| Crystal | Symmetry | Case | Theory | Remark | Result |
|---|---|---|---|---|---|
| ZrC | Fm3̄m | (111) face, Zr, 1.45 Å below the outermost atom, stepped cut of a 16.3 Å slab, 6.66 × 6.66 Å cell, 60° between the cell edges | r2SCAN meta-GGA | may depend on the slab's thickness; r2SCAN probably overstates the clean faces' magnetism; the clean faces are a reconstruction, which may need heat to form | Bader charge 1.67 e; atomic magnetic moment 0.10 μB |
| NbAl3 | I4/mmm | (101) surface, D022 structure, 17.5 Å slab, with a stepped cut in a cell of 5.07 × 7.42 Å at 73°, for the Al atom 0.74 Å below the outermost atom | r2SCAN meta-GGA | r2SCAN probably overstates the clean faces' magnetism | Bader charge 0.02 e; shortest Al-Al distance 2.685 Å; atomic magnetic moment 0.01 μB |